DFT results

Al0.75Sc0.25N (wurtzite, compensated vacancies, cation sites 4.17% vacant, N sites 4.17% vacant), σ = 0, single SQS configuration, Al34Sc12N46; HSE06 (remark: the same calculation in r2SCAN+rVV10 missed its lab check); electronic dielectric constant in the basal plane 4.56; εzz^∞ (z ∥ c) 4.71
Hf0.5Zr0.5O2 (polar orthorhombic Pca2₁) doped with Gd on 6.25% of the cation sublattice and charge-balanced by vacancies on 1.56% of O sites, σ = 0, Hf15Zr15Gd2O63 SQS (one configuration), monodomain, direction 1 = longest axis, direction 3 = +P defined from the fluorite structure; r²SCAN (remark: not checked against measurements); elastic constant C44 85 GPa; elastic constant C55 76 GPa; elastic constant C66 112 GPa
amorphous Al2O3 with 7.2 OH per nm², reaction [C2H5O]* + Mo(cht)(CO)3 → [C2H5O]Mo(cht)(CO)2* + CO (Mo(cht)(CO)3 = tricarbonyl(cycloheptatriene)molybdenum) at a full inhibitor layer of ethanol (bound by EtOH + OH* → C2H5O* + H2O; 5.4 per nm²), less one molecule per cell,, 1.11 nm² cell; r2SCAN+rVV10 (remark: not checked against measurements; a spectator ligand has slipped on or left its metal; from a constrained structure, not a true saddle; one patch of a glass that a learned potential made; the slab has a lower form); ETS relative to the separated reactants 0.44 eV; ΔE‡ (from the adsorbed state) 1.40 eV
m-zirconium(IV) oxide, ruthenium atom occupying a zirconium lattice site, μ_tot(q = 0) = 2 μB, μ_tot(q = -1) = 1 μB; DD-r2SCAN + one-dimensional multiphonon theory with HSE06 coupling (remark: from an extrapolated curve; such values missed their lab check badly, and real capture can be far faster); direct multiphonon-emission cross section for conduction-band electron capture at 300 K, q = 0 3.1e-23 cm²